With HSE06, we obtain for tetragonal Ba$_2$Fe$_2$OSe$_2$Br$_2$ (I4/mmm, No. 139) a ΔH$_f$ of -1.6 eV atom⁻¹.
Calculations on Mn2Fe3Co2Pt (C2/m) with vdW-DF2 (remark: doubtful: it includes the strain energy of another functional's geometry) yield a ΔH$_f$ of 0.1 eV atom⁻¹.